anation of [Fe(H₂O)₆]³⁺ by C₂H₃N₄⁻ in aqueous medium to yield [Fe(C₂H₄N₄)(OH)(H₂O)₄]²⁺ and H₂O, ligand, in any protonation state: 3-amino-1,2,4-triazole / ωB97M-V/C-PCM//B3LYP-D4 with no outer waters (remark: the same calculation in ωB97M-V/SMD missed its lab check) / log10 of the association constant at 25 °C 38.1
complexation equilibrium [Zn(H₂O)₆]²⁺ + C₂H₄NO₂⁻ ⇌ [Zn(C₂H₄NO₂)(H₂O)₄]⁺ + 2 H₂O in water, ligand, in any protonation state: glycinate / r²SCAN-D4/SMD//B3LYP-D4 with 12 explicit outer waters (remark: the same calculation in ωB97M-V/SMD missed its lab check; the method's mean absolute error on like measurements is 1.9 log units) / log10 of the association constant at 25 °C 7.3
reaction [Ag(H₂O)₄]⁺ + NH₂OH ⇌ [Ag(NH₂OH)(H₂O)₂]⁺ + 2 H₂O in water, ligand, in any protonation state: hydroxylamine / PBE0-D3(BJ)/SMD//B3LYP-D4 with 12 explicit outer waters (remark: the same calculation in ωB97M-V/SMD missed its lab check; the method's mean absolute error on like measurements is 2.2 log units) / log10 of the association constant at 25 °C 2.5
solution equilibrium Cl^- + [Mn(H₂O)₆]^3+ <=> [MnCl(H₂O)₅]^2+ + H₂O with water as the solvent / r²SCAN-D4/SMD//B3LYP-D4 with 12 explicit outer waters (remark: the same calculation in ωB97M-V/SMD missed its lab check; the method's mean absolute error on like measurements is 1.9 log units) / log10 of the association constant at 25 °C 0.6